First-principles data

| formula | space group | theory | rms displacement along one axis at 298 K (Ti) [Å] | rms displacement along one axis at 298 K (B) [Å] |
|---|---|---|---|---|
| AlB2-type titanium diboride | P6/mmm, no. 191 | r2SCAN | 0.045 | 0.056 |